Crystal & Space group & System & Functional & Remark & Specific surface energy [J/m^2] \\
\hline
tetragonal Sr8Al11SbO24Se2 & P-4 & (121) facet & r2SCAN & may be polar & 1.10 \\
hexagonal Zr3Ta2Ga3 & P63/mcm & (10-10) facet & r2SCAN & - & 2.11 \\
monoclinic CaCuGe2O6 & C2/c & (110) facet & r2SCAN & - & 0.85 \\
tetragonal OsGa3 & P42/mnm & (001) facet & r²SCAN+rVV10 & may be polar & 1.86 \\
monoclinic HfV47N24 & Cm & (11-1) facet & r2SCAN & - & 2.78 \\
La(CN2)F & Cmcm & (010) surface & r2SCAN & - & 0.71 \\
HfTaSe4 & C2/m & (100) surface & r²SCAN+rVV10 & - & 0.18 \\
ScNbRu2 & Fm-3m & (211) surface & r²SCAN+rVV10 & - & 2.97 \\
monoclinic HfMoSb4 & Cm & (10-1) facet & r²SCAN+rVV10 & - & 0.97 \\
monoclinic LiGeSbO5 & Cc & (11-1) facet & r²SCAN+rVV10 & - & 1.49 \\
rhombohedral BiCd2AlO6 & R3 & (0001) facet & r²SCAN+rVV10 & - & 0.93 \\
YHf3N & Pm-3m & (111) surface & r2SCAN & - & 1.29 \\
hexagonal UReB3 & P63/mmc & (10-10) facet & r2SCAN & - & 2.86 \\
hexagonal VFeSi & P-62m & (102) facet & r2SCAN & - & 2.22 \\
orthorhombic Ta2Be3 & Cmcm & (151) facet & r2SCAN & - & 3.18 \\
monoclinic Ag2TiO3 & C2/c & (11-1) facet & r2SCAN & - & 0.68 \\
hexagonal Sr3Ga5 & P63/mmc & (0001) facet & r2SCAN & - & 0.59 \\
hexagonal Y5Ge3N & P63/mcm & (10-12) facet & r²SCAN+rVV10 & - & 1.46 \\
orthorhombic BaLu2Te4 & Pnma & (101) facet & r²SCAN+rVV10 & - & 0.74 \\
TaNb2O6 & P42/mnm & (102) surface & r2SCAN & - & 1.19 \\
Pb4CrSn11Te16 & I4/mmm & (001) surface & r²SCAN+rVV10 & - & 0.34 \\
Sc2BiTe & R-3m & (10-14) surface & r²SCAN+rVV10 & - & 0.59 \\
hexagonal BaAl5 & P6/mmm & (11-20) facet & PBEsol & - & 0.93 \\
cubic HoIn & Pm-3m & (111) facet & r2SCAN & - & 1.08 \\